Computed values

## wurtzite aluminum nitride, ruthenium atom occupying an aluminum lattice site (Ru_Al), net spin moment: 0 μB for charge +1, 1 μB for charge 0
HISS results
remark: such values missed their lab check
vertical emission energy if radiative (electron capture at charge +1): 2.70 eV
vertical photoionization energy (electron release from charge 0): 4.42 eV
vertical emission energy if radiative (hole capture at charge 0): 2.20 eV
vertical photoionization energy (hole release from charge +1): 3.92 eV

## zinc-blende indium phosphide [F-43m, no. 216], phosphorus-site vacancy (V_P), net spin moment: 1 μB for charge +2, 0 μB for charge +1
r2SCAN results
remark: one charge is never the lowest (negative U); one charge would lose its carrier to a band; such energies were too low in their lab check
vertical emission energy if radiative (electron capture at charge +2): 0.62 eV
vertical photoionization energy (hole release from charge +2): 0.41 eV

## HfO2 [Pca21], Ti on Hf's site, net spin 1 μB at charge +1 and 0 μB at charge 0
HSE06 results
remark: the same atoms are lower as another defect; such energies were too low in their lab check
vertical emission energy if radiative (electron capture at charge +1): 4.07 eV
vertical photoionization energy (hole release from charge +1): 2.02 eV

## beta-silicon nitride, antimony atom occupying a nitrogen lattice site (Sb_N), N site surrounded by 3 Si atoms averaging 1.74 Å away, m_tot(q = +2) = 0 μB, m_tot(q = +1) = 1 μB, q = +2 not in its ground-state configuration
r2SCAN results
remark: it has rearranged away from the named sites; one charge is never the lowest (negative U); such energies were too low in their lab check
vertical emission energy if radiative (electron capture at charge +2): 2.46 eV
vertical photoionization energy (electron release from charge +1): 4.86 eV
vertical emission energy if radiative (hole capture at charge +1): 0.13 eV
vertical photoionization energy (hole release from charge +2): 2.52 eV

## diamond (carbon), germanium-vacancy complex (V_C–Ge_C), net spin moment: 2 μB for charge 0, 1 μB for charge -1
r2SCAN results
remark: such energies were too low in their lab check
vertical emission energy if radiative (electron capture at charge 0): 2.80 eV
vertical photoionization energy (electron release from charge -1): 2.87 eV
vertical emission energy if radiative (hole capture at charge -1): 1.48 eV
vertical photoionization energy (hole release from charge 0): 1.55 eV

## diamond cubic Si [Fd-3m], Ga on Si's site next to Pt on Si's site, net spin 0 μB at charge +1 and 1 μB at charge 0
HSE06 results
remark: such energies were too low in their lab check
vertical emission energy if radiative (electron capture at charge +1): 0.56 eV
vertical photoionization energy (electron release from charge 0): 0.85 eV
vertical emission energy if radiative (hole capture at charge 0): 0.29 eV
vertical photoionization energy (hole release from charge +1): 0.58 eV

## beta-Ga2O3 [C2/m], C on O's site, on the O site with 3 Ga neighbours at a mean 1.87 Å, net spin 0 μB at charge +2 and 1 μB at charge +1, in a metastable form at charge +2
HISS results
remark: one charge is never the lowest (negative U); a lower electronic state was found; such values missed their lab check
vertical emission energy if radiative (electron capture at charge +2): 1.62 eV
vertical photoionization energy (electron release from charge +1): 4.96 eV

## 4H-silicon carbide, tungsten at an interstitial site (Wᵢ), net spin moment: 0 μB for charge +2, 1 μB for charge +1
HISS results
remark: such values missed their lab check
vertical emission energy if radiative (electron capture at charge +2): 1.70 eV
vertical photoionization energy (electron release from charge +1): 2.62 eV
vertical emission energy if radiative (hole capture at charge +1): 1.06 eV
vertical photoionization energy (hole release from charge +2): 1.98 eV